RbPbCl3 [I4/mcm]
functional: r²SCAN+SOC
energy relative to the R-3c phase: -1.03 meV/atom

CSe2 [Pa-3]
functional: r²SCAN+rVV10
energy relative to the R-3c phase: 906.8 meV/atom

CO2 [P42/mnm], started as P42/mnm
functional: rVV10
energy relative to the R-3c phase: -1.75 meV/atom